Computed values

La4InBiN (Cmcm, orthorhombic) by r2SCAN+rVV10 → electrons per atom (filled shells, La 5d) 1.9, band centre from the Fermi level (filled shells, La 5d) -2.10 eV, electrons per atom (filled shells, La 4f) 0.2, band centre from the Fermi level (filled shells, La 4f) -2.03 eV, electrons per atom (filled shells, In 5s) 1.2, band centre from the Fermi level (filled shells, In 5s) -5.31 eV
RbAcPd2H6 (C2/c) by DFT (r2SCAN) → electrons per atom (filled shells, Pd 4d) 9.3, band centre from the valence band top (filled shells, Pd 4d) -2.91 eV, electrons per atom (filled shells, H 1s) 1.2, band centre from the valence band top (filled shells, H 1s) -4.18 eV
La3Mg3Ga8 (Immm, orthorhombic) by DFT (r2SCAN) → electrons per atom (filled shells, La 5d) 2.4, band centre from the Fermi level (filled shells, La 5d) -2.33 eV, electrons per atom (filled shells, La 4f) 0.2, band centre from the Fermi level (filled shells, La 4f) -1.60 eV, electrons per atom (filled shells, Ga 4s) 1.1, band centre from the Fermi level (filled shells, Ga 4s) -6.63 eV
Mg2RhGeSi (C2/m, monoclinic) by DFT (r2SCAN) → electrons per atom (filled shells, Rh 4d) 8.6, band centre from the Fermi level (filled shells, Rh 4d) -3.23 eV, electrons per atom (filled shells, Ge 4s) 1.6, band centre from the Fermi level (filled shells, Ge 4s) -8.74 eV, electrons per atom (filled shells, Ge 4p) 3.7, band centre from the Fermi level (filled shells, Ge 4p) -2.95 eV
K3Hg3(SO3)2Br5 (Pnma, orthorhombic) by DFT (r2SCAN) → electrons per atom (filled shells, K 3p) 6.0, band centre from the valence band top (filled shells, K 3p) -12.16 eV, electrons per atom (filled shells, Hg 5d) 9.9, band centre from the valence band top (filled shells, Hg 5d) -5.97 eV, electrons per atom (filled shells, S 3p) 1.9, band centre from the valence band top (filled shells, S 3p) -6.67 eV
VFe6Rh (P4/mmm, tetragonal) by DFT (r2SCAN) → electrons per atom (filled shells, V 3d) 3.9, band centre from the Fermi level (filled shells, V 3d) -2.57 eV, electrons per atom (filled shells, Fe 3d) 6.7, band centre from the Fermi level (filled shells, Fe 3d) -2.75 eV, electrons per atom (filled shells, Rh 4d) 8.4, band centre from the Fermi level (filled shells, Rh 4d) -3.33 eV
LaRhIn2 (Cmcm, orthorhombic) by DFT (r2SCAN) → electrons per atom (filled shells, In 5s) 1.1, band centre from the Fermi level (filled shells, In 5s) -6.15 eV, electrons per atom (filled shells, In 5p) 2.0, band centre from the Fermi level (filled shells, In 5p) -2.81 eV
Ac3PN5 (I4/mcm) by DFT (r2SCAN) → electrons per atom (filled shells, Ac 6d) 1.3, band centre from the Fermi level (filled shells, Ac 6d) -2.57 eV, electrons per atom (filled shells, Ac 5f) 0.4, band centre from the Fermi level (filled shells, Ac 5f) -2.09 eV, electrons per atom (filled shells, P 3p) 1.1, band centre from the Fermi level (filled shells, P 3p) -4.73 eV
GaUCl5 (C2/c, monoclinic) by r2SCAN+U → electrons per atom (filled shells, Ga 4s) 1.9, band centre from the valence band top (filled shells, Ga 4s) -2.68 eV, electrons per atom (filled shells, Ga 4p) 0.7, electrons per atom (filled shells, U 6d) 2.1, electrons per atom (filled shells, U 5f) 2.8, band centre from the valence band top (filled shells, U 5f) -0.84 eV
RbLuFeO3 (Cmcm, orthorhombic) by r2SCAN+U → electrons per atom (filled shells, Rb 4p) 6.0, band centre from the valence band top (filled shells, Rb 4p) -11.53 eV, electrons per atom (filled shells, Lu 5d) 1.3, band centre from the valence band top (filled shells, Lu 5d) -4.13 eV, electrons per atom (filled shells, Lu 4f) 14, band centre from the valence band top (filled shells, Lu 4f) -3.54 eV
Ba2Au3GaAl4 (P-4m2, tetragonal) by DFT (r2SCAN) → electrons per atom (filled shells, Ga 4p) 2.5, band centre from the Fermi level (filled shells, Ga 4p) -2.91 eV, electrons per atom (filled shells, Al 3p) 2.4, band centre from the Fermi level (filled shells, Al 3p) -2.82 eV
Sr3ZnGa3 (C2/m) by DFT (r2SCAN) → electrons per atom (filled shells, Zn 3d) 10, band centre from the Fermi level (filled shells, Zn 3d) -7.21 eV, electrons per atom (filled shells, Ga 4s) 1.5, band centre from the Fermi level (filled shells, Ga 4s) -5.93 eV, electrons per atom (filled shells, Ga 4p) 3.0, band centre from the Fermi level (filled shells, Ga 4p) -1.54 eV
YbNi2Ge2 (I4/mmm, tetragonal) by DFT (r2SCAN) → electrons per atom (filled shells, Yb 5d) 2.0, band centre from the Fermi level (filled shells, Yb 5d) -4.26 eV, electrons per atom (filled shells, Yb 4f) 13.7, band centre from the Fermi level (filled shells, Yb 4f) -0.34 eV, electrons per atom (filled shells, Ni 3d) 8.9, band centre from the Fermi level (filled shells, Ni 3d) -2.14 eV
CaEuFeSbO6 (Pm, monoclinic) by r2SCAN+U → electrons per atom (filled shells, Sb 5s) 0.6, band centre from the Fermi level (filled shells, Sb 5s) -9.95 eV, electrons per atom (filled shells, Sb 5p) 1.0, band centre from the Fermi level (filled shells, Sb 5p) -6.68 eV, electrons per atom (filled shells, O 2p) 5.1, band centre from the Fermi level (filled shells, O 2p) -4.28 eV
Ti10AlSb5 (I422) by DFT (r2SCAN) → electrons per atom (filled shells, Ti 3d) 3.1, band centre from the Fermi level (filled shells, Ti 3d) -1.49 eV, electrons per atom (filled shells, Al 3p) 2.6, electrons per atom (filled shells, Sb 5s) 1.5, band centre from the Fermi level (filled shells, Sb 5s) -10.59 eV, electrons per atom (filled shells, Sb 5p) 3.8
Sc4Ti2Ge3N3 (C2/c, monoclinic) by DFT (r2SCAN) → electrons per atom (filled shells, Ge 4p) 3.0, band centre from the Fermi level (filled shells, Ge 4p) -3.11 eV, electrons per atom (filled shells, N 2p) 4.2, band centre from the Fermi level (filled shells, N 2p) -4.78 eV